Computed values

| crystal | system | method | remark | result |
|---|---|---|---|---|
| molybdenum (111) surface with adsorbed HCOO | 1.2 nm² of surface per periodic cell | optB88-vdW//rev-vdW-DF2 | lies above a mixture of thinner and denser layers in rev-vdW-DF2 | mean formation energy per adsorbate (10.0 per nm², against H2O(g), CH4(g) and H2(g)) 0.56 eV |
| adsorbed layer of atomic fluorine on TiSi2(131) (C54 phase, Si/Ti-terminated, cell axes a < b < c) | 1.11 nm² of surface per periodic cell | rev-vdW-DF2 | not checked against measurements; the surface itself rearranges; at best metastable in rev-vdW-DF2 | mean formation energy per adsorbate (16.3 per nm², against F2(g)) -3.73 eV |
| an adlayer of hfac on Ir(111) | 1.61 nm² cell, hfac: hexafluoroacetylacetonate | RPBE//rev-vdW-DF2 | not checked against measurements; lies above a mixture of thinner and denser layers in rev-vdW-DF2 | mean formation energy per adsorbate (1.2 per nm², against H2O(g), CH4(g), HF(g) and H2(g)) 11.94 eV |
| an adlayer of NH2 on Ru(0001) | 1.02 nm² cell | r2SCAN+rVV10//rev-vdW-DF2 | lies above a mixture of thinner and denser layers in rev-vdW-DF2 | mean formation energy per adsorbate (5.9 per nm², against NH3(g) and H2(g)) -0.71 eV |
| Si-terminated tetragonal MoSi2(112) with an adlayer of H atoms | 1.24 nm² of surface per periodic cell | r2SCAN+rVV10//rev-vdW-DF2 | not checked against measurements; the surface itself rearranges | mean formation energy per adsorbate (14.5 per nm², against H2(g)) -0.22 eV; mean formation energy per adsorbate (16.9 per nm², against H2(g)) -0.17 eV; mean formation energy per adsorbate (19.4 per nm², against H2(g)) -0.14 eV |
| NH adlayer on the Co/Si-terminated CoSi2(110) surface | 1.21 nm² of surface per periodic cell | optB88-vdW//rev-vdW-DF2 | not checked against measurements; the surface itself rearranges; the thin slab's top layer has slid | mean formation energy per adsorbate (15.7 per nm², against NH3(g) and H2(g)) -0.18 eV |